Computed values

We ran r2SCAN+rVV10 on a parallel bilayer of BN midway between Ab Bc and Ab Ca stacking (1 GPa out-of-plane compression, bottom-to-top site notation, anions capitalized) (remark: not checked against measurements) and found that its energy (enthalpy) relative to Ab Bc stacking is 5.80 meV per unit cell and its perpendicular distance between facing atomic planes of neighbouring layers is 3.246 Å.